First-principles data

r²SCAN+rVV10 predicts that hexagonal ScB2(10-11)/tetragonal CuBSe2(101) has a shortest distance across of 1.99 Å and an interface dipole of -0.63 eV.
DFT-r2SCAN predicts that Hf on CdZnTe2(001) has an interface energy of 0.21 J/m².
r²SCAN+rVV10 gives cubic GeTe(111)/hexagonal CdSe(10-10) a work of separation of 0.52 J/m², a shortest distance across of 2.51 Å and an interface dipole of -0.21 eV.
r²SCAN with hybrid band edges gives amorphous Al0.9B0.1O1.5 on GaN (remark: a learned potential made the glass) a hole barrier of 1.571 eV.
a dielectric-dependent hybrid + spin-orbit coupling predicts that the junction between NaTaO3 and KNbO3 grown on KTaO3(001) (remark: this method failed a lab check: barrier for electrons) has an electron barrier from the first layer into the second of -0.990 eV.
DFT-r2SCAN gives TiN(001)/In0.5Ga0.5As(001) interface with Si substituted for Ga or In (0.72×10¹⁴ cm⁻²) (remark: a nearly equal site gives another shift; an idealized interface; this method failed its lab check on Si and Ge) a segregation energy (from the interior of In0.5Ga0.5As) of -0.51 eV.
r²SCAN+rVV10 predicts that cubic CaSe(100)/rhombohedral GaBO3(10-11) has a work of separation of 0.72 J/m², a shortest distance across of 2.11 Å and an interface dipole of -0.67 eV.
r²SCAN+rVV10 predicts that Fm-3m HfB12(100) on Pmc21 AlGaN2(100) [wurtzite (11-20)] has a shortest distance across of 1.51 Å and an interface dipole of 0.31 eV.
dielectric-dependent PBE0 predicts that amorphous La0.9Hf0.1O1.55 on InAlAs2 (remark: a learned potential made the glass; this method failed its lab check) has a computed insulator gap of 5.159 eV.
r²SCAN with HSE06 band edges predicts that MgIn on 6H-SiC(0001) (remark: this method failed its lab check) has an electron barrier of 1.46 eV and a hole barrier of 1.45 eV.
r²SCAN with HSE06 band edges gives Ti2N on AlGaN2(10-10) (remark: this method failed its lab check) an electron barrier of 1.78 eV and a hole barrier of 2.41 eV.
r²SCAN with HSE06 band edges predicts that NiAl on 3C-SiC(001) (remark: this method failed its lab check) has an electron barrier of 0.58 eV and a hole barrier of 1.64 eV. Experimentally, NiAl on SiC (6H) has a Schottky barrier for holes of 1.37 eV (p-type, I-V).
r²SCAN+rVV10 gives cubic LaMg(111)/hexagonal WS2(0001) a shortest distance across of 2.65 Å and an interface dipole of -0.86 eV.
r²SCAN with HSE06 band edges gives TiAl2 on AlGaN2(0001) (remark: this method failed its lab check) an electron barrier of 1.03 eV and a hole barrier of 3.15 eV.
r²SCAN+rVV10 predicts that TaN(11-20) [P-6m2]/trigonal MgAl2C2(0001) has a shortest distance across of 1.98 Å and an interface dipole of 1.39 eV.
r²SCAN with HSE06 band edges predicts that Co3W on HfO2 (remark: a learned potential made the glass; doubtful) has a hole barrier of 3.723 eV.
r²SCAN+rVV10 gives cubic Na(100)/cubic MgO(100) a shortest distance across of 2.56 Å and an interface dipole of 0.81 eV.
r²SCAN+rVV10 predicts that orthorhombic PtSi(101)/tetragonal AlInP2(112) [zincblende (110)] has a shortest distance across of 2.27 Å and an interface dipole of 0.28 eV.
r²SCAN+rVV10 with HSE06 band edges gives P6/mmm TaB2(10-12) on Fm-3m MnO(100) (remark: this method failed a lab check: a barrier's change between two metals on one substrate) an electron barrier of 1.22 eV and a hole barrier of 1.79 eV.
r²SCAN with hybrid band edges gives amorphous Al2Zr2O7 on monolayer MoTe2 (remark: a learned potential made the glass; this method failed its lab check) an electron barrier of 1.435 eV and a hole barrier of 3.525 eV.
DFT-r2SCAN predicts that AuSn on α-Ga2O3(0001) has an interface energy of 1.12 J/m².
r²SCAN with HSE06 band edges predicts that largely disordered AgHf on ZrO2, interfacial oxygen 4.5 nm⁻² (remark: a learned potential made the glass; doubtful) has a hole barrier of 4.336 eV.
r²SCAN+rVV10 predicts that orthorhombic ZrSi(111)/rhombohedral ZnSnO3(11-20) (remark: this method failed a lab check: work of separation) has a work of separation of 2.55 J/m².
r²SCAN+rVV10 gives cubic C(110)/tetragonal RuO2(100), which rearranged (remark: this method missed its lab check) a static permittivity of the film's bulk crystal along the normal of 5.79 and an electronic permittivity of the film's bulk crystal along the normal of 5.79.